Calculations on the (110) surface of CsCl-type RuSi [Pm-3m] (sites: 2) with the study of adsorption in the RPA (on RPBE's orbitals and structures) yield an energy of H on one atom less that at its best other site, in the RPA of -0.16 eV.